{"compound": "Pb4Hf2TiSnO12", "space_group": "Imm2", "method": "PBE", "average bond length from Sn to its 5 closest atoms [Å]": 2.083}